{"compound": "Co5La4BaO15", "space_group": "P-1", "method": "r2SCAN+U", "shortest Co–O distance [Å]": 1.84, "shortest La–O distance [Å]": 2.43, "shortest Ba–O distance [Å]": 2.64}
{"compound": "Cu6Pd12Ge", "space_group": "R-3", "method": "DFT-r2SCAN", "shortest Pd–Cu distance [Å]": 2.65, "nearest-neighbour spacing d(Pd–Pd) [Å]": 2.66, "shortest Pd–Ge distance [Å]": 2.71}